With BEEF-vdW, we obtain for C₆H₈N₂O₂ [P2₁/c, monoclinic] (at a pressure of 6 GPa) a computed band gap E_g of 2.03 eV. Calculations on In₂AlTeSe₂ [Cm, monoclinic] (-1% isotropic strain within the (001) plane) with DFT-LDA yield a computed band gap E_g of 0.87 eV.